* 4H-SiC (space group P63mc), vacancy of Si next to interstitial H, 4H polytype, charge -1, C3v symmetry, local vibrational mode: the highest of 3, mainly a stretch of C-H: r²SCAN (remark: the ground state's spin is unsure) anharmonic fundamental wavenumber (along this mode alone) 2872 cm-1, anharmonic first-overtone wavenumber 5593 cm-1, anharmonic fundamental wavenumber (with D in place of H) 2134 cm-1, anharmonic H/D wavenumber ratio 1.346, anharmonic change of the wavenumber (from the harmonic one) -4.8 %
* HfZrO4 (space group Pc), Si on Hf's site next to interstitial H, polar orthorhombic phase, Hf and Zr in alternate (001) planes, charge -1, C1 symmetry, local vibrational mode: the highest of 6, mainly a stretch of Si-H: r²SCAN anharmonic fundamental wavenumber (along this mode alone) 2665 cm-1, anharmonic first-overtone wavenumber 5269 cm-1, anharmonic fundamental wavenumber (with D in place of H) 1928 cm-1, anharmonic H/D wavenumber ratio 1.382, anharmonic change of the wavenumber (from the harmonic one) -2.2 %